Calculated properties

Q: What does N12 give for KSbF₆ (potassium hexafluoroantimonate) (R-3)?
A: The stiffness matrix element C33 is 21.08 GPa, the stiffness matrix element C44 is 6.46 GPa, the ν_VRH is 0.299, the isotropic aggregate VP is 2.259 km s⁻¹, the speed of sound (shear waves, polycrystal) is 1.210 km s⁻¹ and the ΘD (elastic) is 160.5 K.

Task: estimate the DFT-HSE06 result for F₆InTl (R-3).
Answer: stiffness matrix element C33 48.44 GPa, stiffness matrix element C44 28.75 GPa, ν_VRH 0.066, isotropic aggregate VP 2.634 km s⁻¹, speed of sound (shear waves, polycrystal) 1.796 km s⁻¹ and ΘD (elastic) 227.1 K

Task: estimate the DFT-r2SCAN result for Cu₃Mo₃Pt₂ (R32).
Answer: stiffness matrix element C33 359.7 GPa, stiffness matrix element C44 52.27 GPa, ν_VRH 0.339, isotropic aggregate VP 4.894 km s⁻¹, speed of sound (shear waves, polycrystal) 2.417 km s⁻¹ and ΘD (elastic) 331.6 K

Q: What does DFT-r2SCAN give for Au₂BaSi (P6₃/mmc)?
A: The stiffness matrix element C33 is 92.18 GPa, the stiffness matrix element C44 is 20.07 GPa, the ν_VRH is 0.343, the isotropic aggregate VP is 3.209 km s⁻¹, the speed of sound (shear waves, polycrystal) is 1.567 km s⁻¹ and the ΘD (elastic) is 180.0 K.

Q: What does DFT-PBEsol give for Al₂Hf₂Ir₂MnNi (P-4m2)?
A: The stiffness matrix element C33 is 285.8 GPa, the stiffness matrix element C44 is 98.57 GPa, the ν_VRH is 0.322, the isotropic aggregate VP is 4.963 km s⁻¹, the speed of sound (shear waves, polycrystal) is 2.542 km s⁻¹ and the ΘD (elastic) is 347.3 K.

Task: estimate the DFT (LDA) result for CoMo₂Rh (P4/mmm).
Answer: stiffness matrix element C33 505.4 GPa, stiffness matrix element C44 198.9 GPa, ν_VRH 0.293, isotropic aggregate VP 6.821 km s⁻¹, speed of sound (shear waves, polycrystal) 3.693 km s⁻¹ and ΘD (elastic) 519.7 K

Q: What does DFT-r2SCAN give for ordered GaSb₀.₂₅As₀.₇₅ (P6₃mc) (on the lattice of Ga4SbP3)?
A: The stiffness matrix element C33 is 196.1 GPa, the stiffness matrix element C44 is 35.94 GPa, the ν_VRH is 0.300, the isotropic aggregate VP is 5.202 km s⁻¹, the speed of sound (shear waves, polycrystal) is 2.780 km s⁻¹ and the ΘD (elastic) is 329.0 K.

Q: What does DFT-PBEsol give for HfV6P4 (P-6m2) (on the lattice of HfCr6P4)?
A: The stiffness matrix element C33 is 383.8 GPa, the stiffness matrix element C44 is 127.5 GPa, the ν_VRH is 0.354, the isotropic aggregate VP is 7.483 km s⁻¹, the speed of sound (shear waves, polycrystal) is 3.559 km s⁻¹ and the ΘD (elastic) is 519.3 K.

Q: What does optB88-vdW give for 1T-platinum disulfide?
A: The stiffness matrix element C33 is 26.87 GPa, the stiffness matrix element C44 is 24.81 GPa and the ν_VRH is 0.222.

Task: estimate the DFT-r2SCAN result for Cl₆SnZn (P312).
Answer: stiffness matrix element C33 81.44 GPa, stiffness matrix element C44 17.03 GPa, ν_VRH 0.308, isotropic aggregate VP 4.303 km s⁻¹, speed of sound (shear waves, polycrystal) 2.265 km s⁻¹ and ΘD (elastic) 266.9 K

Q: What does DFT-PBEsol give for ordered Ba₀.₇₅Ca₀.₂₅S (P4/mmm) (on the lattice of Ba3CaSe4)?
A: The stiffness matrix element C33 is 57.97 GPa, the stiffness matrix element C44 is 20.81 GPa, the ν_VRH is 0.195, the isotropic aggregate VP is 3.981 km s⁻¹, the speed of sound (shear waves, polycrystal) is 2.451 km s⁻¹ and the ΘD (elastic) is 250.9 K.

Q: What does rev-vdW-DF2 give for GeS₃Sn (P-31m)?
A: The stiffness matrix element C33 is 36.73 GPa, the stiffness matrix element C44 is 8.19 GPa and the ν_VRH is 0.295.